Simulation summary

| Crystal | Space group | Case | expt. | Theory | Result |
|---|---|---|---|---|---|
| (H3O)NO3 | R3, no. 146 | - | - | derived from HSE06, and from the study of self-trapping (r2SCAN+rVV10, with the carrier's self-interaction removed), with any spin-orbit correction | calculated band gap (including any spin-orbit correction) minus the self-trapped hole level depth 2.03 eV |
| Rb2Na | P6_3/mmc, no. 194 | - | - | r2SCAN+rVV10 | exfoliation energy 14.7 meV/Å²; exfoliation energy without dispersion correction 12.1 meV/Å² |
| LaMgAgAs2 | P3m1, no. 156 | - | - | HSE06 | calculated band gap 1.2 eV |
| AcAl2N3 | Cmc21 | neutral N vacancy, N-rich | - | r2SCAN | formation energy 4.8 eV |
| Mo3Pd25In4 | Fm-3m, no. 225 | compare: mixture | - | PBEsol | volume V from the PBE functional revised for solids (PBEsol) 15.12 Å3/atom; E_f (PBEsol) -0.250 eV/atom; maximum atomic moment m_max at the PBEsol level 0.00 Bohr magnetons |
| Ba5MgSc2W2O15 | R-3m, no. 166 | - | - | HSE06 | calculated lowest direct bandgap 4.19 eV; crystal density 6.84 g cm⁻³; energy relative to competing phases 1 meV per atom |
| HfSnO4 | Pmmm | - | - | r2SCAN | B_0 216 GPa |
| Al38VN39 | P31m, no. 157 | - | - | r2SCANh | ΔE_f -1.6 eV/atom |
| TlCuS | Cmcm, no. 63 | - | TlCuS (phase not stated): formation enthalpy = -0.284 eV/atom (298 K, EMF) | r2SCAN+rVV10 | ΔE_f -0.3 eV/atom |
| K9HC13O(OH)8 | P1, no. 1 | - | - | r2SCAN+rVV10 | V/N 12 Å3/atom |
| Ti2(OH)2C | R-3m, no. 166 | - | - | r2SCAN+D4 | V/N 8 Å3/atom |
| ScMoO5 | C2/c | - | - | r2SCAN+U | ΔE_f -2.3 eV/atom |
| Ca2RuN2 | I4/mmm, no. 139 | - | - | r2SCAN | ΔE_f -0.7 eV/atom |
| Co2FeAl | P4/mmm, no. 123 | - | - | r2SCAN | B_0 202 GPa |
| high-BaSi2O5 | - | - | - | HSE06 | calculated lowest direct bandgap 6.57 eV; calculated SOC-corrected band gap 6.57 eV |
| TbOs2P | P21/c | (110) surface | - | r2SCAN | WF 3.1 eV |
| Ba2CaIn2O6 | I4/mmm, no. 139 | - | - | HSE06 | ΔE_f -2.2 eV/atom |
| CsLiCa2Re2O10 | P2_1, no. 4 | - | - | r2SCAN | crystal density 5.11 g cm⁻³; energy relative to competing phases 91 meV per atom; crystal binding energy relative to isolated atoms 5.41 eV/atom |
| LiAg24Ca7F48 | Cm | - | - | HSE06 | V/N 16 Å3/atom |
| Ti6InGa | Pm-3 | - | - | PBEsol | crystal density 5.92 g cm⁻³; energy relative to competing phases 13 meV per atom; DOS at the Fermi level 1.19 per eV per atom |
| Sc3SbTe3 | P2/m, no. 10 | H(i) | - | r2SCAN+rVV10 | binding energy (BE) of one additional H atom -0.50 eV; volume occupied by a single inserted H atom 7.1 Å^3; Δμ_tot of the cell upon incorporation of a single H atom 0.00 Bohr magnetons |
| Mg2GeO4 | Fd-3m | - | - | HSE06 | magnetic moment per atom 0.0 μB/atom |
| Mg7Co2O9 | Cmmm, no. 65 | - | - | HSE06 | calculated lowest direct bandgap 4.43 eV; crystal density 4.27 g cm⁻³; energy relative to competing phases 2 meV per atom |
| Ge4Se3S | Pmn2_1, no. 31 | - | - | HSE06 | ΔE_f -0.2 eV/atom |